Hf₃S₄ (space group C2/m), (001)-oriented surface, 16.9 Å slab; PBEsol; density of states within about 0.2 eV of the Fermi level 0.484 states/eV per atom
PtPdSi (space group C2/m), (100)-oriented surface, 13.1 Å slab; optB88-vdW; density of states within about 0.2 eV of the Fermi level 0.301 states/eV per atom
PtNi₂Al₃ (space group Cmmm), (010)-oriented surface, 6.2 Å slab; PBE; density of states within about 0.2 eV of the Fermi level 0.436 states/eV per atom
TiNiSi2 (space group Pmn21), (100) surface, 7.6 Å film; LDA; density of states within about 0.2 eV of the Fermi level 0.447 states/eV per atom
Sr2CoH6 (space group Fm-3m), (111) surface, 8.6 Å film; LDA; density of states within about 0.2 eV of the Fermi level 0.247 states/eV per atom
CrFe4 (space group C2/m), (100) surface, 11.4 Å film; PBEsol; density of states within about 0.2 eV of the Fermi level 0.951 states/eV per atom; spin polarisation near the Fermi level 6.63 %; largest spin moment on one atom 2.473 μB
ThRh₂ (space group P6₃/mmc), (101̄0)-oriented surface, 12.1 Å slab; PBEsol; density of states within about 0.2 eV of the Fermi level 0.617 states/eV per atom
rock-salt VC, (001)-oriented surface, 6.3 Å slab; PBE; density of states within about 0.2 eV of the Fermi level 0.603 states/eV per atom
FeCoTe₂ (space group Imm2), (100)-oriented surface, 3.9 Å slab; PBEsol (remark: doubtful); density of states within about 0.2 eV of the Fermi level 1.000 states/eV per atom; spin polarisation near the Fermi level -18.93 %; largest spin moment on one atom 2.287 μB
CoMoGe₂ (space group P2₁), (100)-oriented surface, 4.8 Å slab; PBEsol; density of states within about 0.2 eV of the Fermi level 1.043 states/eV per atom
MoNi, thin film exposing the (101) face, thickness ≈ 11 Å, indexed as {111} in the underlying cubic cell, Co substituted for the outermost Ni; PBEsol; density of states within about 0.2 eV of the Fermi level 1.045 states/eV per atom
CoPtSi₄ (space group R3̄m), (112̄0)-oriented surface, 5.8 Å slab; PBE; density of states within about 0.2 eV of the Fermi level 0.483 states/eV per atom
NiPb3P4 (space group I-42m), (100) surface, 14.8 Å film; r2SCAN; density of states within about 0.2 eV of the Fermi level 0.304 states/eV per atom
Si, thin film exposing the (001) face, t ≈ 10 Å, outermost Si atoms replaced with Ge; PBEsol (remark: doubtful); density of states within about 0.2 eV of the Fermi level 0.405 states/eV per atom
AgIn (space group P3m1), (11-20) surface, 4.7 Å film; rSCAN (remark: doubtful); density of states within about 0.2 eV of the Fermi level 0.421 states/eV per atom
LiCoAs (space group P4/nmm); LDA; density of states within about 0.2 eV of the Fermi level 0.745 states/eV per atom
L10 NiCu, (110)-oriented surface, 7.0 Å slab; PBEsol (remark: doubtful); density of states within about 0.2 eV of the Fermi level 1.332 states/eV per atom
BaFe₂As₂, thin film exposing the (101) face, t ≈ 8 Å, outermost As atoms replaced with Bi; PBE (remark: doubtful: the cells may be in different spin or electronic states, so their differences needn't come from the stated change); density of states within about 0.2 eV of the Fermi level 0.628 states/eV per atom; spin polarisation near the Fermi level -26.91 %; largest spin moment on one atom 2.557 μB
Hf₂Ge (space group I4/mcm); PBEsol; density of states within about 0.2 eV of the Fermi level 0.392 states/eV per atom
rutile WO2 (space group P42/mnm), (100) surface, 12.4 Å film; PBEsol; density of states within about 0.2 eV of the Fermi level 0.334 states/eV per atom
PtNiGe₂ (space group P2₁/m); PBEsol; density of states within about 0.2 eV of the Fermi level 0.365 states/eV per atom
ZrN, (10-10) film, about 11 Å thick, with C for the outermost N; LDA (remark: doubtful); density of states within about 0.2 eV of the Fermi level 0.422 states/eV per atom
RuPdGeSi (space group P2₁), (100)-oriented surface, 14.4 Å slab; r2SCAN; density of states within about 0.2 eV of the Fermi level 0.280 states/eV per atom
HfSeTe (space group P3m1); PBE+D3(BJ); density of states within about 0.2 eV of the Fermi level 0.227 states/eV per atom
white tin (Sn), (110)-oriented surface, 6.3 Å slab; LDA; density of states within about 0.2 eV of the Fermi level 1.040 states/eV per atom
hcp Ru (space group P6₃/mmc), (0001)-oriented surface, 10.6 Å slab; PBEsol; density of states within about 0.2 eV of the Fermi level 1.137 states/eV per atom
Nb₂AsP (space group Imm2); RPBE (remark: doubtful); density of states within about 0.2 eV of the Fermi level 0.174 states/eV per atom; mean Fermi velocity 3.149 10⁵ m/s
LiYAlSi₂ (space group Imm2), (100)-oriented surface, 8.1 Å slab; PBE (remark: doubtful); density of states within about 0.2 eV of the Fermi level 0.309 states/eV per atom
AuCu₃Sn₄ (space group C2/m); LDA; density of states within about 0.2 eV of the Fermi level 0.336 states/eV per atom
TiGaSb (space group Fdd2); SCAN; density of states within about 0.2 eV of the Fermi level 0.356 states/eV per atom
Pt₂Rh (space group P3̄m1), (0001)-oriented surface, 13.6 Å slab; PBE; density of states within about 0.2 eV of the Fermi level 2.049 states/eV per atom
Sn₂Pb₃Si₃ (space group P3m1), (112̄0)-oriented surface, 4.4 Å slab; PBE (remark: doubtful); density of states within about 0.2 eV of the Fermi level 0.348 states/eV per atom